Calculated properties

| Crystal | Space group | Case | Theory | Remark | Result |
|---|---|---|---|---|---|
| N on O's site in amorphous In-Ga-Zn oxide (In:Ga:Zn = 3:1:2) | - | at an O site originally bonded to In at 2.10 Å, In at 2.18 Å, In at 2.21 Å, In at 2.27 Å, Fermi level at the conduction band minimum, against ½N2 and ½O2 | r2SCAN meta-GGA | a learned potential made the glass; not checked against measurements, and a related check on crystals missed; a single hole may be bound too weakly; one site in one model | formation energy (charge 0) 4.83 eV |
| loss of hydrogen to the surface, cyclo[CH2CHCHCHCHCHCHCH]* → cyclo[CCHCH2CHCHCHCHCH]* + H*, on Al-terminated θ-CuAl2(001) | - | - | r2SCAN+rVV10//rev-vdW-DF2 | not checked against measurements | reaction energy (each species adsorbed separately) 0.58 eV |
| silicon | Fd-3m | Sb substituting for Si at an extrinsic stacking fault (ESF) on (111), charge +1 | PBEsol on rescaled r2SCAN geometries (VASP) | not checked against measurements | segregation energy (on the site nearest the fault plane, negative if bound) 0.001 eV; segregation energy (on the lowest site near the fault, negative if bound) -0.048 eV |
| Pca21-phase Hf0.5Zr0.5O2 with germanium on 6.25% of its cation sites and charge-uncompensated vacancies on 3.12% of its O sites | - | stress-free, one quasi-random Hf15Zr15Ge2O62 cell, uniform polarization reversal with the polar and spacer layers swapping roles | DFT (PBEsol) | the same calculation in r2SCAN+rVV10 missed its lab check; real films switch at far lower fields | intrinsic coercive field from the path's steepest slope (forward) 10.6 MV/cm; intrinsic coercive field from the path's steepest slope (backward) 4.6 MV/cm |
| bare Mo(110) surface | - | Cl atom (bonded to 3 Mo of the surface) of the adsorbed product of the step TiCl4 → TiCl3* + Cl*, coverage 0.89 per nm² | PBEsol ΔSCF on r2SCAN+rVV10 geometries | not checked against measurements; the product may have lower forms | core-level Cl 2p3/2 binding-energy shift (relative to Cl bonded to Ti in gaseous TiCl4, after adding the adsorbate-free surface's work function) -1.85 eV |
| Al(CH3)F2(a) → Al(CH3)F(a) + F(a) on the Al-terminated (110) face of Al3Ti | - | - | optB88-vdW//rev-vdW-DF2 | this method puts whole depositions too far uphill | reaction energy (each species adsorbed separately) 0.49 eV |
| gas-phase reaction InH3(PH3) → InH3 + PH3 | - | - | a collision-limit estimate on ωB97M-V//PBE0-D3(BJ) | not checked against measurements | log10 of an upper bound on the high-pressure rate constant in s⁻¹ (200 °C) 11.7; log10 of an upper bound on the high-pressure rate constant in s⁻¹ (300 °C) 12.4; log10 of an upper bound on the high-pressure rate constant in s⁻¹ (400 °C) 12.8 |
| single gas-phase pair of neutral Cl and Ta atoms | - | lowest electronic state found, spin-unrestricted | scalar-relativistic MP2 | less sure, as one determinant describes the pair poorly; unlike r2SCAN's | net number of unpaired spins (2 Å apart) 2 |
| amorphous multicomponent oxide with In, Ga and Zn cations in a mole ratio of 3:1:1 | - | In atom (neighbours O at 2.07, 2.10, 2.14, 2.18, 2.19 and 2.29 Å; nearest metal Ga at 3.06 Å), defect-free, quenched sample 1 | r2SCAN ΔSCF | not checked against measurements; a learned potential made the glass | core-level In 3d binding-energy shift (relative to its element's mean in the defect-free film) -0.37 eV |
| orthorhombic HfO2(100) slab supported on non-crystalline Al2O3 | - | Al atom (bonded to 6 O at 1.79 to 2.18 Å; 0.8 Å into the amorphous Al2O3 from the interface) in a stack | PBEsol ΔSCF on HSE06 geometries | atoms' shifts narrowly missed their lab check; one small model of the interface; the frozen core made Al's shifts 12% off in test molecules | core-level Al 2p binding-energy shift (relative to the mean line inside the amorphous Al2O3) -0.62 eV; initial-state part of the Al 2p shift (relative to the mean line inside the amorphous Al2O3) -0.36 eV; final-state (screening) part of the Al 2p shift (relative to the mean line inside the amorphous Al2O3) -0.26 eV |
| an O vacancy with added H near the interface of amorphous HfO2 on amorphous In2O3 | - | 0.6 Å into the amorphous In2O3 from interface 1 | r2SCAN meta-GGA | one site in one model; a lower structure may be missing; the passivant doesn't stay bonded at the defect; includes a wider rearrangement of the stack; not checked against measurements | passivation reaction energy (negative if exothermic) exchanging atoms with H2 molecules (Fermi level at mid-gap of amorphous In2O3) -1.71 eV |
| alpha-quartz silicon dioxide | - | V_Si defect, net spin 0 μB at charge 0 and 1 μB at charge -1, in a metastable form at charge -1 | DD-r2SCAN | a lower electronic state was found; one charge is never the lowest (negative U); one vibration describes it poorly; from an extrapolated curve; such barriers missed their lab check, and real ones can be far lower | classical capture barrier from the configuration-coordinate curves (electron capture at charge 0) 0.01 eV; Marcus capture barrier (electron capture at charge 0) 0.00 eV; Marcus capture barrier (hole capture at charge -1) 0.07 eV |
| tantalum monocarbide | Fm-3m | Co_C defect, rich limits set by the pure elements or spontaneous vacancies, ignoring other compounds | RPBE on r2SCAN geometries | not checked against measurements | solution energy (Ta-rich, Co from bulk Co) 2.51 eV; solution energy (C-rich, Co from bulk Co) 2.92 eV |
| fluorosilicate glass (SiOF) with 7% F (modelled as Si36F8O68) | - | reaction Si-F + HF → Si-F + HF of one molecule with one Si-F bond, at one 1.59 Å bond picked for a low product, with the attacked Si bonded to 1 F and 3 O, and the leaving F to 1 Si | r2SCAN+rVV10 | the glass is a bond-switching model | zero-point correction to the energy of the molecule beside the bond before it reacts (relative to the free gas and the empty glass) 0.07 eV; zero-point correction to the transition-state energy (relative to the free gas and the empty glass) 0.00 eV |
| wurtzite GaN co-doped with Zn (8.33% of cation sites) and Ti (8.33% of cation sites) | - | (0001) film at +2% biaxial strain, one quasi-random Ga40Zn4Ti4N48 cell | DFT-LDA | the same calculation in r2SCAN+rVV10 missed its lab check | optical permittivity perpendicular to c 6.29; optical permittivity along c 6.56 |
| H-precovered Si(001)-(2×1), reaction site excepted, with one Ge atom in the subsurface directly under the site | - | reaction SiH2Cl2(g) → SiH2Cl* + Cl* (dissociative adsorption) at the two atoms of one dimer (bare Si and bare Si), 2.36 nm² cell | ωB97M-V//r2SCAN+rVV10 | not checked against measurements | adsorption energy before reaction (negative if bound) -0.54 eV; reaction energy (from the separated reactants to the product) -2.51 eV |